Within r²SCAN, Mn2Ga5 (P4/mbm) (remark: metallic, and in good metals electrons carry most of the heat) is found to have an electronic contribution to the thermal conductivity (WF law, PBEsol, 300 K) of 21 W/(m K), a B/G of 1.42, a speed of longitudinal sound waves of 4.76 km s⁻¹, a transverse sound velocity of 2.87 km s⁻¹, a mean acoustic wave velocity of 3.18 km s⁻¹, a θ<sub>D</sub> of 385 K and an amorphous limit of the lattice thermal conductivity of 0.97 W/(m K).
Within r²SCAN, Pd<sub>2</sub>AlSn<sub>4</sub> (R-3m) is found to have a formation energy of -0.31 eV per atom.
Mg<sub>2</sub>Ru<sub>5</sub>B<sub>4</sub> (Pbam) was studied in r²SCAN, where its volume-normalised absorption cross-section of a small spherical particle in water over 400–700 nm equals 11 μm²/μm³ and its volume-normalised absorption cross-section of a small spherical particle in water over 700–1350 nm equals 4.8 μm²/μm³.
Within r²SCAN, CaZnSn (Pnma) is found to have an average volume of calcium atoms by Bader partitioning of 15.0 Å^3, an average volume of zinc atoms by Bader partitioning of 20.5 Å^3 and an average volume of tin atoms by Bader partitioning of 35.8 Å^3.
Within r²SCAN+rVV10, C15H19NO4 (P-1) is found to have a hole effective mass along the b axis of 2.2 m0.
NiSn<sub>2</sub>F<sub>6</sub> (C2/c) was studied in r²SCAN+U, where its spacing between the uppermost valence band and the next one of like spin equals 0.06 eV.
V<sub>10</sub>Ga<sub>6</sub>C (P-31m) was studied in r²SCAN, where its electron occupation of the 2p subshell per carbon atom equals 3.3 and its E<sub>F</sub>-referenced center of mass of the occupied C 2p partial DOS equals -4.08 eV.
Within r²SCAN, LaBN (Cmcm) is found to have a formation energy of -1.22 eV per atom.
V2O5 (P1) was studied in r²SCAN+rVV10, where its elastic modulus c<sub>11</sub> equals 50.9 GPa, its elastic modulus c<sub>12</sub> equals 27.0 GPa, its elastic modulus c<sub>13</sub> equals 38.8 GPa, its elastic modulus c<sub>22</sub> equals 80.6 GPa, its elastic modulus c<sub>23</sub> equals 73.3 GPa and its elastic modulus c<sub>33</sub> equals 191 GPa.
Within HSE, CoAs2O4 (P42/m) is found to have a calculated smallest direct band-gap energy E<sub>g</sub>,dir of 3.79 eV.
C<sub>10</sub>H<sub>9</sub>BrO<sub>3</sub> (P2<sub>1</sub>) was studied in r²SCAN, where its r2SCAN gap without SOC equals 3.64 eV.
Within r²SCAN, Ti<sub>6</sub>RuTe<sub>2</sub> (P-62m) is found to have an interband imaginary permittivity ε″ at 3 eV of 19 and an interband imaginary permittivity ε″ at 5 eV of 7.9.
MnCoSn (Pmmn) was studied in r²SCAN, where its principal EFG component V<sub>zz</sub> at the Mn site equals 7.95 ×10²¹ V/m², its Mn-site field-gradient asymmetry parameter equals 0.16, its Mn quadrupolar coupling constant C<sub>Q</sub> (absolute value) equals 63.4 MHz and its highest nuclear quadrupole resonance frequency of manganese equals 18.9 MHz.
Within r²SCAN, La<sub>2</sub>Mn<sub>12</sub>GaGe<sub>11</sub> (Cm) is found to have a magnetic moment of 0.00 μ_B/atom.
Within r²SCAN+rVV10, Y6Te2Se (C2/m) is found to have an electron occupation of the 4d subshell per yttrium atom of 2.2, an E<sub>F</sub>-referenced center of mass of the occupied Y 4d partial DOS of -1.75 eV, an electron occupation of the 5s subshell per tellurium atom of 1.6, an E<sub>F</sub>-referenced center of mass of the occupied Te 5s partial DOS of -12.61 eV, an electron occupation of the 5p subshell per tellurium atom of 4.4 and an E<sub>F</sub>-referenced center of mass of the occupied Te 5p partial DOS of -4.40 eV.
Sr<sub>2</sub>NiCuP<sub>2</sub> (P-6m2) was studied in r²SCAN, where its shortest Cu–P distance equals 2.30 Å, its shortest Ni–P distance equals 2.30 Å and its shortest Sr–Ni distance equals 3.16 Å.
Within r²SCAN, Ho<sub>3</sub>Os<sub>4</sub>Ge<sub>13</sub> (Pm-3n) is found to have a shortest Os–Ge distance of 2.48 Å, a closest Ge–Ge contact distance of 2.59 Å and a shortest Ho–Ge distance of 3.18 Å.
Within r²SCAN, Ca<sub>3</sub>Mg<sub>3</sub>Ga<sub>8</sub> (Immm) is found to have a density of states at the Fermi level of 0.28 per eV per atom.
Within r²SCAN, TiRh3Zn2 (Cmmm) is found to have a shortest Ti–Rh distance of 2.56 Å and a shortest Rh–Zn distance of 2.58 Å.
Within r²SCAN, SrRu4P12 (Im-3) is found to have a bulk modulus B of 166 GPa.
Within r²SCAN+rVV10 shifted to the HSE06 gap, CaSn<sub>2</sub>F<sub>6</sub> (P-1) is found to have a long-wavelength limit of the optical refractive index n<sub>∞</sub> of 1.77, an ion-clamped dielectric constant of 3.13, a refractive index at 589 nm of 1.82, a long-wavelength birefringence of 0.057, a birefringence value (Δn) at λ = 589 nm of 0.075 and an Abbe's number of 22.
Within r²SCAN, Cs<sub>2</sub>H<sub>3</sub>AsSeO<sub>8</sub> (P-1) is found to have an average volume of cesium atoms by Bader partitioning of 37.2 Å^3, an average volume of hydrogen atoms by Bader partitioning of 1.4 Å^3, an average volume of arsenic atoms by Bader partitioning of 8.5 Å^3, an average volume of selenium atoms by Bader partitioning of 8.9 Å^3 and an average volume of oxygen atoms by Bader partitioning of 19.1 Å^3.
Within r²SCAN+U, CuSe<sub>3</sub>O<sub>9</sub> (Cc) is found to have an average spin moment m<sub>s</sub> per Cu site including the moments it induces of 1 μ_B.
MgNi<sub>2</sub>O<sub>4</sub> (Cmcm) was studied in r²SCAN+U, where its formation energy equals -1.51 eV per atom.